r2SCAN gives Na3VO4 (Pmn21) a crystal density of 2.60 g cm⁻³ and a cohesive energy of 4.75 eV per atom. When Na3VO4 (cubic) is measured, the density is 2.722 g/cm³.
r2SCAN predicts that europium orthotantalate (No. 13) (remark: the magnetic order is undecided) has a maximum atomic magnetic moment μ_max of 5.94 μB, a net magnetization of 0.00 T and an energetic preference for ferromagnetism over the lowest-lying alternative ordering of 0.0 meV per magnetic atom.